Computed values

formula, space group, case, functional, result
Cu2Mo3Se4, P-1, neutral Cu vacancy, DFT (r2SCAN), change of the net moment by a vacancy 0.00 μB
monoclinic Y5TiN4, C2/m, -, "r2SCAN, with faces that a learned potential relaxed and DFT didn't", "formation energy of a 5 nm particle, from slabs that a learned potential relaxed and DFT didn't -1.236 eV per atom"
rhombohedral ordered Hf0.5Ti0.5N(10-14) surface, R-3m, -, the study of adsorption in HSE06+D4 (starting from r2SCAN's structures), adsorption energy of O by HSE06+D4 -1.07 eV
tetragonal Hf5Zn3, P4/mmm, -, r2SCAN+rVV10, bulk modulus 123 GPa